Calculated properties

TaNi2P2, (11-20)-oriented film, thickness: approx. 15 Å, indexing: ordered cell; vdW-DF-C09; work function 4.8 eV
Pd4Au4Ag, (100)-oriented film, ≈8-Å-thick layer with the outermost Au substituted by Cu, indices in the ordered crystal's lattice basis; DFT (PBEsol); mean distance to the nearest neighbour 2.582 Å; height between the outermost atoms 6.663 Å; distance from a replaced site to the nearest atom of the rest of the film 2.519 Å
Mg4Au3Bi in R-3m, Pt substituting for Au (8-fold site), 8.33% Pt doping; AM05; density of states within about 0.4 eV of the Fermi level 0.292 states/eV per atom
Sc5Al3Ir4Co2Ni2 in Pm; r2SCAN meta-GGA; density 9.146 g/cm³; mean distance to the nearest neighbour 2.641 Å; lattice constant a 7.581 Å; lattice constant b 4.381 Å; lattice constant c 7.592 Å; β of the conventional cell 109.4 °